Formula; Space group; System; Functional; Remark; Result
orthorhombic Au3In4Sb2(010) slab; Immm, #71; 7.0 Å film; HSE06; doubtful: it includes the strain energy of another functional's geometry; surface energy 0.48 J/m²
Nb6MoRu; Pm-3; Ta substituting for Nb, 1 in 24; r2SCAN; -; "lattice constant a 5.175 Å; mean distance from the doped site to its 14 nearest neighbours 3.003 Å; change in volume per atom -0.001 %"
In5N2PAs2; Imm2; -; PBEsol; -; bulk modulus 75 GPa
trigonal CsPbBiCl6(11-20) slab; P312, #149; 7.3 Å film; HSE06; -; electron affinity 2.75 eV
tetragonal ZnGa3Al12; P4/mmm, #123; neutral vacancy on the Ga sublattice (V_Ga) (site 2 of 2), 32-atom cell; r2SCAN+SOC; -; density of states within about 0.4 eV of the Fermi level 0.382 states/eV per atom
monoclinic Sn2InSbTe5; P21, #4; 2D sheet, 2 layers; HSE06; -; calculated band gap 1.21 eV
trigonal Ba3Hf2ZrO9; P-3m1, #164; Nb-for-Hf substitution (Nb_Hf), 1 in 6; PBE0; doubtful: the run may have ended in a false, metastable or unconverged electronic or spin state; "calculated widest gap near the Fermi level 4.271 eV; calculated gap between filled and empty levels 0.000 eV; largest spin moment on one atom 0.445 μB"
beta-lead dioxide; -; Sn-for-Pb substitution (Sn_Pb), 1 in 8; optB88-vdW; -; substitution energy -2.24 eV
trigonal KNaPH(11-20) slab; P3m1, #156; 9.9 Å film; PBEsol; -; surface energy 0.43 J/m²
cubic K2NaZnF6(110) slab; Fm-3m, #225; 11.7 Å film; BEEF-vdW; -; work function 7.86 eV
orthorhombic Hf2Nb2CN2(100) slab; Imm2, #44; 6.6 Å film; PBEsol; -; density of states within about 0.2 eV of the Fermi level 0.531 states/eV per atom
orthorhombic Hf3Zr6N(110) slab; Cmc21, #36; 8.3 Å film; r2SCAN; -; work function 3.58 eV
Ta4AlC3 MAX phase; -; -; vdW-DF3-opt2; -; density of states within about 0.4 eV of the Fermi level 0.311 states/eV per atom
monoclinic RuFeP4; P2/m, #10; -; PBEsol+DMFT; -; "largest lasting moment of a d shell in the paramagnet 0.135 μB; largest instantaneous moment of a d shell 1.577 μB"
tetragonal LaAuBi2; P4/nmm, #129; Ni-for-Au substitution (Ni_Au), 1 in 8; r2SCAN; -; substitution energy 0.78 eV
monoclinic NbMoGe4(100) slab; C2/m, #12; 12.5 Å film; HSE06; -; work function 4.20 eV
KTlCl2; P4/mmm; Sr substituting for K, 1 in 8; HSE06; doubtful: it includes the strain energy of another functional's geometry; substitution energy 0.10 eV
rhombohedral Co2PtNiAl4; R-3m, #166; neutral antisite Co on the Ni sublattice (Co_Ni), 32-atom cell; HSE06; -; "density of states within about 0.4 eV of the Fermi level 0.218 states/eV per atom; spin polarisation near the Fermi level 16.96 %; net spin moment of the cell 11.14 μB; largest spin moment on one atom 1.536 μB"
trigonal TiMo3S2Se6; P3m1, #156; Bi-for-Mo substitution (Bi_Mo) (site 2 of 3), 1 in 12; r2SCAN; -; density of states within about 0.4 eV of the Fermi level 0.264 states/eV per atom
monoclinic RhSbSe4; C2/m, #12; 2D sheet, 1 layer; N12; doubtful: it includes the strain energy of another functional's geometry; formation energy -0.34 eV per atom
monoclinic Cu2Co2TiSnSe8; C2/m, #12; -; PBEsol; -; volume 19.5 Å³ per atom
orthorhombic TaNb5Ru6; Immm, #71; -; PBEsol; -; elastic Debye temperature 379.4 K
hexagonal strontium nickelate(10-10) slab; P63mc, #186; 18.5 Å film; SOGGA; doubtful: it includes the strain energy of another functional's geometry; surface energy 0.65 J/m²
monoclinic ordered GeS0.5Te0.5(110) slab; P21/m, #11; 6.6 Å film; r2SCAN; -; ionization potential 5.23 eV